Simulation summary

- gaseous Cu(acac)(thf), name: (acetylacetonato)(tetrahydrofuran)copper: ωB97M-V//ωB97X-D3(BJ) (remark: not checked against measurements; the ion is at best metastable) VDE (fragmented anion, loosely held together) 0.93 eV
- gaseous MnCp(CO)(NH3), name: ammine(carbonyl)(cyclopentadienyl)manganese: r2SCAN-D4//ωB97X-D3(BJ) (remark: not checked against measurements) VDE (fragmented anion, loosely held together) 1.35 eV
- gaseous RhCp(CO)(thf), name: carbonyl(cyclopentadienyl)(tetrahydrofuran)rhodium: B2GP-PLYP-D3(BJ)//ωB97X-D3(BJ) (remark: not checked against measurements; lacks the spin-orbit correction) VDE (fragmented anion, loosely held together) 2.34 eV
- gaseous MoI5, name: molybdenum pentaiodide: r2SCAN-D4//ωB97X-D3(BJ) (remark: not checked against measurements; this method's vertical and adiabatic electronic energies are in an impossible order, so at least one is poor; probably a little low, as the bonds to iodine come out too short) negative-ion vertical detachment energy 3.65 eV
- gaseous Pt(MeCp)Me, name: methyl(methylcyclopentadienyl)platinum: CCSD(T)//ωB97X-D3(BJ) (remark: not checked against measurements; lacks the spin-orbit correction) vertical photodetachment energy of the anion in its rearranged form 2.38 eV
- gaseous Ru(CO)(tBu-dad), name: carbonyl(1,4-di-tert-butyl-1,4-diazabutadiene)ruthenium: B2GP-PLYP-D3(BJ)//ωB97X-D3(BJ) (remark: not checked against measurements) negative-ion vertical detachment energy 1.58 eV
- gaseous VF5, name: vanadium pentafluoride: ωB97M-V//ωB97X-D3(BJ) (remark: not checked against measurements; unsure, as CCSD(T) disagrees) negative-ion vertical detachment energy 5.04 eV